[DD-PBE0 on HSE06 geometries] B1 MgO, substitutional N on the O site complexed with substitutional N on the O site, charge +2, spin 1, about D2h symmetry, nucleus: Mg with 4 O at 1.91 to 2.17 Å and 2 N at 2.01 to 2.03 Å, 2.01 Å from the atom with the most spin, mean of 2 alike: CQ(²⁵Mg) = 10.6 MHz, atomic spin population (Voronoi partitioning) = 0.033 electrons
[r2SCAN on HSE06 geometries] β-Ga₂O₃ (C2/m), Ga interstitial complexed with substitutional Mg on the Ga site, charge +1, spin 1/2, on the Ga site with 6 O at a mean 2.00 Å, about C1 symmetry, nucleus: Mg with 6 O at 2.01 to 2.17 Å, part of the defect, 3.22 Å from the atom with the most spin (remark: this charge is never the stable one; the sign means little, as η is near 1): CQ(²⁵Mg) = -2.90 MHz